formula  space group  theory  absorption of a small sphere in water (400 to 700 nm) [μm²/μm³]  absorption of a small sphere in water (700 to 1350 nm) [μm²/μm³]
Ca2Ni2Ge  Fdd2  r2SCAN  24  5.8